{"formula": "Pt₃AgCu₄", "sg": "P2/m", "xc": "DFT (r2SCAN)", "remark": "doubtful: it includes the strain energy of another functional's geometry", "formation enthalpy [eV atom⁻¹]": -0.10}
{"formula": "YHfNi₂", "sg": "P4/mmm", "xc": "rev-vdW-DF2", "formation enthalpy [eV atom⁻¹]": -0.46}
{"formula": "Ti₄Co₂AuIn₄", "sg": "P2/m", "xc": "SevenNet-l3i5 (machine-learned potential)", "formation enthalpy [eV atom⁻¹]": -0.35}
{"formula": "SrCaCu2F8", "sg": "I422", "xc": "SevenNet-0 (machine-learned potential)", "shear modulus (VRH average) [GPa]": 27.55, "isotropic Young's modulus in the Voigt–Reuss–Hill (VRH) scheme [GPa]": 72.93, "elastic constant C11 [GPa]": 98.17, "elastic constant C12 [GPa]": 52.82, "elastic constant C13 [GPa]": 49.27, "elastic constant C33 [GPa]": 124.4}